[PET-OMat-S (machine-learned potential)] Fe3Co3Si2 in R3m, -1.5% biaxial strain in the (0001) plane: E(ε) − E(0) = 6.721 meV per atom, half-trace of the in-plane stress tensor (compression negative) = -6.593 GPa
[SevenNet-l3i5 (machine-learned potential)] C1 Co2 S1 in Pmn2_1, -1.5% biaxial strain in the (010) plane (remark: doubtful: it relaxed to a cell whose proportions differ from the given one's by over 8%): E(ε) − E(0) = 3.092 meV per atom, half-trace of the in-plane stress tensor (compression negative) = -2.994 GPa